Relaxed structures from a DFT study of these cases:
- B on Si's site with added H near the interface of Si3N4 on Si(001)
- B on Si's site near the interface of Si3N4 on Si(001)

They can include metastable forms and reference structures, such as a clean host or a free molecule. Learned potentials proposed many of the starting structures, and made any amorphous part.

A periodic cell (BH19N72Si162, charge -1, net moment 1 μB), relaxed in HSE06:
254
Lattice="11.5491 0 0 0 11.5491 0 0.5542 0.4135 28.1478" pbc="T T T"
N 6.868 3.538 0.031
Si 6.555 8.947 0.025
N 11.407 5.017 0.117
N 6.542 10.633 0.116
H 0.099 5.985 0.284
N 4.042 3.944 0.468
N 4.15 0.223 0.572
Si 9.706 0.454 0.798
Si 9.918 4.557 0.984
Si 9.718 8.478 0.951
Si 2.489 3.461 1.147
Si 5.644 3.8 1.212
Si 2.543 11.518 1.233
Si 2.828 7.715 1.348
Si 5.638 11.407 1.408
Si 5.221 7.827 1.553
Si 9.964 2.361 2.217
Si 2.134 5.653 2.353
Si 9.776 6.391 2.375
Si 5.893 5.801 2.514
Si 9.641 10.198 2.483
Si 5.992 1.909 2.571
Si 2.175 9.633 2.582
Si 2.271 1.799 2.703
Si 5.721 9.672 2.93
Si 8.037 2.143 3.724
Si 0.19 6.04 3.705
Si 0.203 2.132 3.786
Si 7.883 6.037 3.776
Si 0.108 9.863 3.771
Si 3.975 5.757 3.894
Si 7.834 9.831 3.953
Si 4.15 1.914 4.056
Si 3.849 9.719 4.227
Si 0.191 4.088 5.111
Si 7.938 4.059 5.118
Si 0.173 0.205 5.194
Si 7.902 0.251 5.226
Si 0.177 7.905 5.151
Si 7.861 7.869 5.247
Si 4.055 3.908 5.305
Si 3.96 7.682 5.326
Si 4.014 0.106 5.498
Si 9.839 4.027 6.516
Si 9.819 0.153 6.601
Si 2.071 4.005 6.568
Si 6.03 4.004 6.563
Si 2.031 7.82 6.624
Si 5.943 7.813 6.611
Si 9.818 7.83 6.562
Si 2.021 0.178 6.692
Si 6.023 0.161 6.687
Si 9.826 2.12 7.919
Si 9.825 5.909 7.939
Si 2.05 2.126 7.993
Si 5.989 2.119 7.984
Si 2.066 5.9 7.97
Si 5.984 5.897 7.967
Si 2.078 9.743 7.983
Si 5.984 9.733 7.981
Si 9.816 9.743 7.955
Si 4.022 2.119 9.302
Si 7.924 2.111 9.317
Si 4.026 5.918 9.294
Si 7.907 5.89 9.322
Si 11.72 5.894 9.346
Si 4.032 9.745 9.313
Si 7.898 9.71 9.347
Si 11.697 2.115 9.357
Si 11.725 9.716 9.359
Si 4.031 11.701 10.609
Si 7.909 11.704 10.616
Si 11.729 11.691 10.641
Si 4.018 4.029 10.692
Si 7.898 4.003 10.739
Si 4.033 7.811 10.7
Si 7.894 7.773 10.722
Si 11.737 7.784 10.748
Si 11.727 4.02 10.754
Si 5.968 0.177 11.935
Si 9.813 11.638 11.986
Si 2.118 11.711 11.973
Si 2.127 4.035 12.102
Si 5.928 4.007 12.068
Si 9.819 4.004 12.12
Si 2.132 7.799 12.114
Si 5.954 7.769 12.081
Si 9.802 7.756 12.105
Si 9.851 1.998 13.333
Si 2.098 9.807 13.342
Si 6.034 9.8 13.251
Si 2.159 2.064 13.368
Si 5.868 2.052 13.367
Si 9.82 9.725 13.366
Si 5.906 5.859 13.547
Si 2.152 5.896 13.586
Si 9.8 5.883 13.574
Si 4.109 9.942 14.525
Si 7.865 1.97 14.552
Si 11.787 1.953 14.675
Si 7.891 9.717 14.691
Si 11.737 9.776 14.73
Si 3.992 2.066 14.86
Si 7.825 5.812 14.929
Si 11.753 5.906 14.945
Si 4.053 5.863 15.082
Si 4.174 8.138 15.926
Si 7.875 11.691 15.971
Si 7.863 3.7 16.091
Si 11.705 3.807 16.084
Si 11.861 11.655 16.132
Si 7.805 7.842 16.156
Si 11.858 7.937 16.206
Si 3.896 11.641 16.151
Si 3.978 3.787 16.552
B 2.098 11.079 16.973
H 9.662 9.796 17.099
Si 9.78 0.661 17.268
Si 9.805 3.141 17.295
Si 9.781 8.307 17.3
Si 2.388 8.574 17.315
Si 5.981 11.655 17.381
Si 5.923 8.483 17.453
Si 6.142 3.187 17.644
Si 1.785 3.503 17.744
H 2.143 1.23 18.117
N 2.131 10.133 18.121
N 6.083 10.084 18.174
N 6.24 1.524 18.46
N 2.783 7.374 18.522
N 1.638 1.965 18.61
N 5.663 7.326 18.725
H 6.363 6.592 18.76
N 9.786 4.015 18.879
N 6.618 4.318 18.942
H 11.589 7.282 18.918
H 6.841 10.057 18.862
N 1.269 4.688 18.958
Si 4.179 6.812 19.396
N 11.174 9.93 19.434
Si 9.984 11.2 19.406
N 3.983 5.087 19.46
Si 1.381 7.367 19.527
Si 9.865 8.755 19.606
Si 8.202 4.077 19.663
Si 1.312 10.188 19.67
Si 11.299 4.317 19.771
Si 0.805 1.465 20.067
N 8.802 10.119 20.125
Si 6.399 1.698 20.212
Si 5.341 4.294 20.192
N 10.711 0.917 20.251
Si 2.424 4.948 20.293
H 10.074 1.684 20.432
N 1.724 8.799 20.485
N 7.804 2.641 20.621
N 5.085 2.704 20.708
N 0.494 3.018 20.687
N 1.659 11.588 20.705
N 1.734 6.403 20.852
H 4.009 10.241 20.879
N 9.303 7.802 20.98
H 6.149 8.692 21.035
N 8.366 5.078 21.074
N 4.17 7.182 21.176
N 10.919 5.128 21.286
N 5.993 0.587 21.52
Si 2.607 7.784 21.507
H 6.502 5.78 21.591
Si 8.371 9.257 21.58
N 5.763 5.094 21.669
Si 9.562 6.191 21.674
N 6.644 9.263 21.716
N 3.062 4.409 21.828
N 3.997 10.419 21.883
Si 8.281 3.622 21.988
Si 11.228 3.555 22.062
Si 4.875 1.808 22.163
Si 4.271 5.718 22.204
Si 2.65 11.499 22.18
Si 5.709 10.598 22.286
N 3.158 1.599 22.369
N 9.77 2.818 22.378
H 11.588 8.754 22.445
Si 2.488 3.132 22.837
H 11.003 11.625 22.8
N 11.306 7.988 23.042
N 2.412 8.115 23.097
N 0.805 3.082 23.227
N 8.972 9.574 23.223
N 9.257 6.458 23.41
N 7.984 3.838 23.706
N 5.43 2.042 23.823
Si 9.813 8.115 23.811
N 2.077 10.871 23.767
N 10.88 11.568 23.809
N 8.218 0.972 23.868
Si 9.098 2.446 23.898
N 4.21 5.963 23.917
Si 1.112 7.455 23.914
N 6.059 10.835 24.002
N 1.358 5.817 24.116
H 4.412 7.948 24.244
Si 9.223 11.106 24.176
Si 2.658 9.289 24.289
Si 6.583 0.895 24.445
N 3.071 3.54 24.38
Si 8.382 5.354 24.473
H 0.597 5.313 24.558
N 4.289 8.854 24.684
Si 11.98 2.768 24.845
Si 2.824 5.215 24.75
Si 0.794 11.568 24.755
N 7.027 6.309 24.896
Si 5.479 5.652 25.019
N 10.271 2.547 25.066
Si 4.455 2.803 25.07
N 1.402 8.469 25.302
Si 5.554 9.786 25.281
N 1.288 1.505 25.533
N 10.095 8.421 25.537
N 5.223 4.151 25.79
N 11.941 4.1 25.918
N 8.799 10.848 25.851
N 9.113 4.92 26.007
N 11.887 10.739 26.13
N 6.571 1.015 26.191
Si 10.297 3.751 26.248
Si 11.658 9.063 26.234
N 3.922 1.734 26.316
N 6.979 8.846 26.281
Si 8.816 9.237 26.344
Si 6.758 7.081 26.447
N 2.809 5.343 26.496
N 4.752 10.585 26.524
N 5.183 6.526 26.572
Si 2.304 1.723 26.94
Si 5.036 0.637 27.001
H 4.03 10.046 26.979
Si 7.993 11.94 27.032
Si 4.436 5.067 27.073
Si 1.419 4.577 27.171
H 10.215 3.257 27.625
Si 8.58 5.098 27.678
N 7.777 6.593 27.698
Si 11.99 11.087 27.81
N 9.023 1.32 27.912
N 2.065 3.184 27.943
N 11.595 9.267 28.002
N 2.029 11.889 27.994
H 7.764 2.986 28.123
H 8.377 7.324 28.066
H 2.998 8.31 28.067
N 8.84 9.004 28.052

A periodic cell (BH19N72Si162, charge -2), relaxed in HSE06:
254
Lattice="11.5491 0 0 0 11.5491 0 0.5542 0.4135 28.1478" pbc="T T T"
N 6.864 3.522 0.034
Si 6.566 8.934 0.026
N 11.408 5 0.096
N 6.566 10.621 0.131
H 0.069 5.982 0.221
N 4.04 3.936 0.46
N 4.164 0.232 0.575
Si 9.71 0.438 0.812
Si 9.927 4.536 0.973
Si 9.715 8.454 0.972
Si 2.484 3.464 1.133
Si 5.639 3.795 1.208
Si 2.558 11.523 1.235
Si 2.83 7.723 1.342
Si 5.65 11.404 1.407
Si 5.223 7.829 1.552
Si 9.969 2.357 2.217
Si 2.133 5.66 2.34
Si 9.775 6.374 2.37
Si 5.891 5.801 2.507
Si 9.63 10.191 2.488
Si 5.995 1.911 2.571
Si 2.18 9.641 2.579
Si 2.275 1.811 2.698
Si 5.721 9.674 2.931
Si 8.04 2.159 3.721
Si 0.193 6.053 3.696
Si 0.209 2.148 3.782
Si 7.881 6.043 3.77
Si 0.11 9.881 3.761
Si 3.972 5.771 3.885
Si 7.828 9.843 3.958
Si 4.152 1.932 4.051
Si 3.849 9.735 4.225
Si 0.195 4.108 5.105
Si 7.939 4.075 5.115
Si 0.183 7.925 5.136
Si 0.178 0.224 5.184
Si 7.903 0.27 5.221
Si 7.863 7.88 5.241
Si 4.057 3.928 5.299
Si 3.962 7.698 5.319
Si 4.013 0.126 5.49
Si 9.843 4.059 6.51
Si 9.826 7.862 6.547
Si 9.825 0.183 6.587
Si 2.074 4.033 6.562
Si 6.031 4.03 6.557
Si 2.034 7.847 6.614
Si 5.944 7.838 6.602
Si 2.022 0.206 6.683
Si 6.022 0.189 6.675
Si 9.832 2.15 7.905
Si 9.836 5.95 7.927
Si 9.826 9.778 7.938
Si 5.989 2.145 7.973
Si 2.052 2.154 7.984
Si 2.07 5.933 7.962
Si 5.987 5.928 7.958
Si 2.082 9.773 7.971
Si 5.987 9.764 7.968
Si 7.927 2.146 9.297
Si 4.024 2.152 9.291
Si 11.7 2.151 9.346
Si 7.915 5.946 9.302
Si 11.727 5.936 9.341
Si 4.03 5.958 9.286
Si 4.035 9.786 9.301
Si 7.907 9.761 9.323
Si 11.73 9.757 9.347
Si 4.034 0.191 10.603
Si 7.912 0.197 10.605
Si 11.736 0.183 10.632
Si 4.027 4.066 10.675
Si 7.912 4.052 10.694
Si 11.737 4.058 10.741
Si 7.894 7.838 10.699
Si 11.744 7.832 10.74
Si 4.038 7.856 10.688
Si 5.973 0.237 11.926
Si 2.12 0.211 11.97
Si 5.957 4.075 12.022
Si 9.819 11.683 11.977
Si 9.816 4.039 12.088
Si 2.139 4.069 12.089
Si 9.797 7.805 12.082
Si 2.141 7.856 12.108
Si 5.961 7.867 12.065
Si 9.868 2.046 13.322
Si 5.906 2.138 13.325
Si 2.114 9.864 13.348
Si 5.986 9.887 13.284
Si 2.203 2.108 13.373
Si 9.802 9.766 13.354
Si 5.941 5.941 13.479
Si 9.784 5.919 13.527
Si 2.162 5.941 13.555
Si 7.883 1.997 14.542
Si 4.08 10.139 14.603
Si 11.812 1.996 14.661
Si 7.875 9.778 14.694
Si 11.717 9.784 14.698
Si 4.069 2.147 14.834
Si 7.825 5.856 14.903
Si 11.73 5.918 14.877
Si 4.106 5.998 14.992
Si 4.142 8.248 15.894
Si 7.859 11.739 16
Si 7.878 3.736 16.067
Si 11.709 3.854 16.06
Si 7.778 7.885 16.134
Si 11.696 11.683 16.083
Si 3.826 0.295 16.249
Si 11.818 7.91 16.155
Si 4.077 3.983 16.42
H 9.669 9.76 17.145
Si 9.728 0.646 17.346
Si 9.803 3.133 17.277
Si 9.761 8.263 17.302
Si 2.324 8.553 17.277
Si 5.936 11.722 17.327
Si 5.885 8.546 17.432
Si 6.154 3.243 17.631
Si 1.946 3.74 17.562
B 1.338 11.311 17.673
H 2.103 2.331 17.993
N 1.898 10.019 18.08
N 6.045 10.146 18.129
N 6.219 1.579 18.436
N 2.768 7.397 18.508
N 5.637 7.381 18.703
N 9.765 4.004 18.848
H 6.372 6.686 18.781
H 6.803 10.113 18.822
N 0.891 0.404 18.867
H 11.63 7.328 18.894
N 6.625 4.336 18.959
N 1.296 4.624 18.984
Si 4.167 6.851 19.387
N 3.988 5.121 19.465
Si 9.85 11.076 19.533
Si 1.39 7.474 19.554
Si 9.787 8.639 19.627
N 11.049 9.808 19.605
Si 8.207 4.053 19.672
Si 11.307 4.183 19.712
Si 1.188 10.306 19.739
N 8.615 9.936 20.065
Si 6.376 1.694 20.194
Si 5.336 4.301 20.195
Si 0.439 1.076 20.336
Si 2.418 5.007 20.286
N 1.764 8.875 20.503
N 7.789 2.617 20.627
N 11.903 2.773 20.556
N 10.343 0.63 20.707
N 5.078 2.706 20.721
H 9.722 1.395 20.936
N 1.732 6.462 20.853
N 9.268 7.697 21.016
H 3.91 10.232 20.992
N 8.388 5.026 21.098
H 6.06 8.634 21.122
N 10.965 5.013 21.239
N 4.167 7.205 21.18
N 1.417 11.453 21.201
N 5.979 0.556 21.501
Si 2.61 7.848 21.527
H 6.498 5.784 21.598
Si 8.305 9.153 21.591
N 5.758 5.1 21.673
Si 9.61 6.104 21.683
N 3.037 4.416 21.813
N 6.582 9.19 21.798
Si 11.23 3.435 21.984
Si 8.268 3.579 22.002
N 3.975 10.413 21.993
Si 4.882 1.78 22.166
Si 4.261 5.732 22.192
Si 5.692 10.575 22.312
N 3.188 1.578 22.419
N 9.756 2.792 22.405
H 11.585 8.749 22.438
Si 2.626 11.471 22.384
Si 2.504 3.112 22.815
H 11.058 11.48 22.835
N 11.322 7.985 23.05
N 2.433 8.13 23.14
N 0.813 3.022 23.171
N 8.955 9.515 23.226
N 9.316 6.387 23.43
N 7.971 3.797 23.726
N 5.452 2.023 23.828
Si 9.825 8.073 23.811
N 10.904 11.481 23.846
N 8.23 0.934 23.881
Si 9.096 2.413 23.915
N 4.22 5.949 23.912
Si 1.122 7.451 23.921
N 6.063 10.819 24.027
N 2.163 10.857 23.99
N 1.373 5.808 24.086
Si 9.234 11.057 24.172
H 4.446 7.924 24.277
N 3.065 3.527 24.37
Si 2.684 9.249 24.389
Si 6.595 0.876 24.458
H 0.598 5.289 24.477
Si 8.4 5.311 24.478
Si 2.829 5.205 24.734
Si 11.992 2.747 24.807
N 4.312 8.803 24.766
Si 0.792 11.527 24.83
N 7.049 6.282 24.894
Si 5.494 5.628 25.007
N 10.287 2.518 25.065
Si 4.453 2.783 25.054
Si 5.573 9.767 25.305
N 1.401 8.417 25.354
N 1.266 1.494 25.558
N 10.1 8.387 25.551
N 5.224 4.128 25.779
N 11.958 4.09 25.876
N 8.799 10.82 25.857
N 9.121 4.874 26.02
N 6.584 1.008 26.206
Si 10.326 3.722 26.242
N 11.859 10.707 26.195
N 3.92 1.72 26.311
N 6.991 8.822 26.297
Si 11.657 9.025 26.272
Si 8.826 9.211 26.349
Si 6.774 7.054 26.444
N 2.816 5.334 26.483
N 5.201 6.499 26.567
N 4.785 10.57 26.557
Si 2.301 1.711 26.939
Si 5.043 0.635 27.001
H 4.053 10.038 27.004
Si 8.008 11.921 27.034
Si 1.422 4.565 27.142
Si 4.44 5.049 27.058
H 10.291 3.247 27.629
Si 8.586 5.07 27.678
N 7.79 6.568 27.699
N 9.043 1.307 27.907
N 2.064 3.18 27.935
Si 11.999 11.055 27.859
N 2.036 11.882 28.007
H 7.752 2.968 28.122
H 8.391 7.302 28.063
H 3.006 8.321 28.06
N 8.848 8.982 28.062
N 11.611 9.223 28.051

A periodic cell (BH19N72Si162, charge +2), relaxed in HSE06:
254
Lattice="11.5491 0 0 0 11.5491 0 0.5542 0.4135 28.1478" pbc="T T T"
N 6.863 3.534 0.043
Si 6.574 8.945 0.035
N 11.413 5.02 0.108
N 6.561 10.632 0.131
H 0.062 6.003 0.247
N 4.04 3.97 0.464
N 4.155 0.222 0.567
Si 9.718 0.447 0.813
Si 9.742 8.467 0.945
Si 9.932 4.536 0.984
Si 2.485 3.483 1.143
Si 5.637 3.806 1.218
Si 2.547 11.531 1.232
Si 2.81 7.722 1.353
Si 5.637 11.406 1.412
Si 5.212 7.829 1.553
Si 9.958 2.354 2.235
Si 2.108 5.659 2.36
Si 9.765 6.376 2.376
Si 5.875 5.802 2.526
Si 9.632 10.186 2.485
Si 5.974 1.912 2.581
Si 2.153 9.643 2.581
Si 2.253 1.814 2.702
Si 5.702 9.67 2.936
Si 8.018 2.143 3.737
Si 0.16 6.029 3.725
Si 0.185 2.13 3.809
Si 7.866 6.032 3.784
Si 0.085 9.864 3.783
Si 3.946 5.757 3.894
Si 7.814 9.827 3.954
Si 4.125 1.914 4.059
Si 3.822 9.723 4.226
Si 0.137 4.083 5.15
Si 7.899 4.056 5.138
Si 0.135 0.202 5.216
Si 7.868 0.246 5.235
Si 0.134 7.904 5.162
Si 4.003 3.907 5.304
Si 3.916 7.682 5.322
Si 7.824 7.867 5.253
Si 3.972 0.106 5.502
Si 9.771 0.15 6.627
Si 2.028 4 6.585
Si 5.969 4 6.561
Si 9.776 4.019 6.572
Si 1.989 7.819 6.626
Si 5.892 7.81 6.605
Si 9.769 7.831 6.578
Si 1.982 0.174 6.707
Si 5.978 0.156 6.692
Si 1.997 2.119 8.011
Si 5.912 2.119 7.984
Si 9.748 2.095 7.982
Si 2.008 5.904 7.976
Si 5.899 5.893 7.957
Si 9.748 5.928 7.979
Si 2.028 9.735 7.991
Si 5.917 9.724 7.982
Si 9.753 9.738 7.983
Si 3.962 2.11 9.327
Si 3.956 5.92 9.309
Si 7.789 5.897 9.333
Si 3.972 9.73 9.331
Si 7.803 2.103 9.361
Si 11.652 2.1 9.387
Si 11.666 5.894 9.358
Si 7.811 9.697 9.365
Si 11.674 9.702 9.369
Si 3.95 11.68 10.632
Si 3.964 4.032 10.702
Si 3.943 7.806 10.733
Si 7.735 11.673 10.651
Si 11.677 11.662 10.664
Si 7.82 4.023 10.754
Si 11.681 4.022 10.764
Si 7.734 7.773 10.755
Si 11.671 7.78 10.768
Si 9.693 11.678 11.907
Si 9.684 7.69 12.047
Si 2.07 11.677 12.025
Si 2.082 4.036 12.115
Si 5.862 4.034 12.091
Si 9.763 4.029 12.109
Si 5.796 11.66 12.07
Si 2.061 7.766 12.17
Si 5.79 7.786 12.206
Si 9.46 9.714 13.133
Si 9.779 2.012 13.284
Si 2.136 2.056 13.362
Si 5.842 2.07 13.363
Si 1.924 9.77 13.42
Si 5.701 9.767 13.529
Si 2.145 5.87 13.64
Si 5.846 5.854 13.626
Si 9.762 5.889 13.599
Si 11.335 9.753 14.416
Si 7.835 1.993 14.549
Si 11.733 1.992 14.593
Si 7.733 9.708 14.717
Si 3.99 2.132 14.822
Si 7.806 5.807 14.955
Si 11.752 5.894 14.972
Si 4.019 5.813 15.197
Si 3.62 9.785 15.195
Si 11.46 11.59 15.854
Si 7.82 11.7 15.942
Si 11.66 8.092 16.016
Si 7.898 3.706 16.1
Si 11.744 3.759 16.105
Si 7.847 7.841 16.156
Si 3.899 0.405 16.372
Si 4.049 3.743 16.601
Si 4.077 7.819 16.593
Si 1.541 10.076 16.601
H 9.588 9.821 17.222
Si 9.672 0.655 17.3
Si 9.839 3.14 17.302
Si 9.768 8.331 17.349
Si 6.041 11.701 17.453
Si 6.104 8.477 17.57
Si 6.236 3.19 17.684
Si 1.884 3.352 17.704
B 2.408 0.624 17.835
N 3.392 7.503 18.204
N 6.098 10.124 18.218
H 0.674 7.595 18.255
N 2.152 10.735 18.275
H 3.062 10.286 18.417
N 6.349 1.538 18.499
N 1.72 1.686 18.478
N 9.876 4.014 18.866
N 1.412 4.558 18.891
N 6.033 7.403 18.929
N 6.731 4.312 18.952
H 6.723 10.129 19.029
Si 1.9 7.604 19.054
H 6.879 7 19.302
N 4.159 5.128 19.401
Si 4.512 6.832 19.427
Si 9.998 11.158 19.408
N 11.242 9.895 19.471
Si 8.305 4.075 19.677
Si 11.412 4.314 19.736
Si 9.899 8.722 19.66
Si 1.298 10.286 19.848
Si 0.816 1.429 20.072
Si 2.562 5.038 20.149
N 8.852 10.088 20.141
N 10.722 0.911 20.18
Si 5.463 4.309 20.202
N 2.199 8.951 20.153
Si 6.489 1.716 20.255
H 10.087 1.679 20.377
N 1.888 6.584 20.416
N 7.903 2.639 20.626
N 0.55 2.983 20.628
N 5.172 2.732 20.718
H 4.014 10.251 20.945
N 1.617 11.627 20.874
N 9.321 7.775 20.987
N 8.471 5.071 21.082
H 6.16 8.696 21.075
N 11.052 5.14 21.247
N 4.275 7.214 21.168
Si 2.695 7.841 21.352
N 6.065 0.607 21.535
Si 8.396 9.243 21.619
N 3.058 4.531 21.75
N 5.825 5.121 21.68
H 6.599 5.77 21.68
Si 9.665 6.18 21.696
N 6.674 9.288 21.721
N 4.046 10.493 21.932
Si 11.304 3.543 22.027
Si 8.368 3.618 22
Si 4.956 1.837 22.183
Si 4.328 5.759 22.203
N 3.233 1.674 22.337
Si 5.761 10.627 22.32
Si 2.72 11.579 22.275
N 9.852 2.816 22.373
H 11.555 8.865 22.552
Si 2.549 3.209 22.784
H 11.044 11.625 22.813
N 2.372 8.198 22.928
N 11.299 7.984 22.979
N 0.878 3.098 23.187
N 9.006 9.561 23.235
N 9.329 6.427 23.424
N 8.046 3.824 23.698
N 5.485 2.055 23.836
Si 1.138 7.48 23.825
Si 9.84 8.095 23.835
N 2.135 10.923 23.797
N 10.921 11.549 23.819
N 8.27 0.975 23.874
Si 9.166 2.437 23.9
N 4.251 6.013 23.903
N 1.414 5.848 24.043
N 6.11 10.849 24.02
H 4.441 7.941 24.218
Si 2.692 9.309 24.213
Si 9.262 11.104 24.199
N 3.139 3.593 24.324
Si 6.635 0.907 24.471
Si 8.425 5.333 24.49
H 0.65 5.359 24.505
N 4.312 8.869 24.613
Si 2.863 5.257 24.736
Si 0.494 2.805 24.816
Si 0.829 11.593 24.778
N 7.077 6.308 24.89
Si 5.517 5.675 25.017
N 10.343 2.556 25.053
Si 4.489 2.826 25.066
N 1.426 8.496 25.205
Si 5.571 9.783 25.277
N 1.329 1.537 25.522
N 10.132 8.426 25.538
N 5.246 4.176 25.784
N 11.988 4.153 25.867
N 8.831 10.851 25.864
N 9.137 4.888 26.022
N 11.931 10.744 26.137
N 6.599 1.022 26.207
Si 10.359 3.754 26.246
Si 11.705 9.066 26.215
N 3.947 1.757 26.307
N 7.004 8.849 26.278
Si 6.799 7.086 26.448
Si 8.845 9.238 26.353
N 2.832 5.377 26.475
N 4.76 10.59 26.507
N 5.214 6.55 26.557
Si 2.329 1.745 26.941
Si 5.049 0.644 26.995
H 4.031 10.06 26.962
Si 4.456 5.094 27.068
Si 8.016 11.942 27.053
Si 1.44 4.606 27.153
H 10.343 3.25 27.622
Si 8.59 5.077 27.689
N 7.807 6.584 27.7
Si 12.014 11.086 27.82
N 9.049 1.332 27.917
N 2.079 3.211 27.926
N 11.624 9.255 27.99
N 2.043 11.912 27.989
H 7.756 2.981 28.139
H 8.406 7.31 28.078
H 2.984 8.308 28.07
N 8.86 8.999 28.055
